We ran HSE06-D3(BJ)//r2SCAN+rVV10 on the etch step (*Si)SiF3 + H2O(g) → *SiH + SiF3(OH)(g) (H2O breaking the last Si-Si back bond; once the site has reacted with 2 F2) on fluorine-terminated silicon (110) with one Si-F bond per top-layer atom (1.25 nm² supercell) (remark: r2SCAN+rVV10 missed its lab check on barriers; may include the relief of strain in an etched pit) and found that its reverse barrier height measured from the adsorbed product state is 3.19 eV.
We ran PBEsol on HSE06 geometries on Cd substituting for Hf (Cd_Hf) in monoclinic HfO2 (P21/c) (charge -1, spin 1/2, about C1 symmetry, nucleus: Hf with 7 O at 1.98 to 2.31 Å, 4.69 Å from the atom with the most spin) (remark: this charge is never the stable one) and found that its site spin magnetisation (Voronoi-cell integration) is 0.003 electrons.
We ran LAK on r2SCAN geometries on an O atom (bonded to 1 In and 3 Zn; 3.45 Å from the defect) at an O vacancy holding one H (charge -1; as H on metal; the missing O was bonded to 1 In and 2 Zn; nearest metals Zn at 1.6 Å, Zn at 1.8 Å, In at 1.8 Å, Zn at 2.8 Å and In at 2.9 Å) in amorphous In-Ga-Zn oxide (In:Ga:Zn = 1:1:4) (remark: such values missed their lab check; a learned potential made the glass; metals trap two of the electrons, and in HSE06 such forms are almost never as stable as charge +1; the sign means little, as η is near 1) and found that its ¹⁷O quadrupole coupling C_Q (eQV_zz/h) is -2.36 MHz.
We ran HISS on a vacant Al site next to S substituting for N (Va_Al–S_N) in wurtzite AlN (P63mc) (μ_tot(q = 0) = 2 μB, μ_tot(q = -1) = 1 μB, q = -1 in a metastable atomic configuration) (remark: this method missed its lab check) and found that its acceptor ionization energy (0/−) is 2.57 eV and its (0/−) defect level below the bottom of the conduction band is 4.05 eV.
We ran HSE06 on r2SCAN geometries on substitutionally Ga-doped MgZnO2 (Pmc21, 12.5% of Zn sites, 2.6×10²¹ cm⁻³) (ordered alloy, periodic dopants in charge state q = 0, undoped lattice parameters from r2SCAN, w/o SOC) (remark: this method missed its lab check) and found that its electron optical effective mass along a from the rigid bands of the pristine host at equal carrier density is 0.567 m_e, its m_opt,b of the pristine host under rigid-band electron doping to the same carrier concentration is 0.584 m_e and its rigid-band optical mass m*_opt along c of the undoped crystal at matched electron density is 0.574 m_e.
When a Zn atom (with a share of the trapped electrons; neighbours O at 1.98, 2.08 and 2.16 Å; H at 2.02 Å; nearest metal Ga at 2.60 Å; 1.64 Å from the defect) at an O vacancy with one H 2.0 Å away (charge -1; as H on metal; the missing O was bonded to 2 Ga and 2 Zn; the metals nearest to the vacant site are Ga at 1.5 Å, Zn at 1.6 Å, Ga at 2.0 Å, Zn at 2.7 Å and Zn at 2.8 Å) in amorphous oxide of Ga and Zn in the atomic ratio 2:1 is calculated with r²SCAN (remark: such values missed their lab check; a learned potential made the glass; metals trap two of the electrons), the C_Q(⁶⁷Zn) is -18.5 MHz and the quadrupolar asymmetry parameter η_Q is 0.45.
When S substituting for N next to Li substituting for Ga (S_N–Li_Ga) in wurtzite GaN (P63mc) (overall spin moment 1 μB when the defect charge is 0, 0 μB when it is -1) is calculated with HISS (remark: such values missed their lab check), the FWHM at 0 K of the luminescence from electron capture by a centre of charge 0 is 0.48 eV.
We ran RPBE//rev-vdW-DF2 on the reaction Ru(EtCp)(dmpd)* → Ru(EtCp)* + dmpd* on Ru(10-15) precovered with 1.2 dmpd per nm² (1.69 nm² cell, dmpd: 2,4-dimethylpentadienyl) (remark: the reactant is unbound in this method, so this means little) and found that its activation barrier relative to the adsorbed reactant is 0.19 eV.